Simulation summary

* isolated Mn_ad on Al(111) (biaxial tension, ε = 1.5%): r2SCAN+rVV10 (remark: not checked against measurements) adatom migration barrier for hopping in the most favourable direction 0.044 eV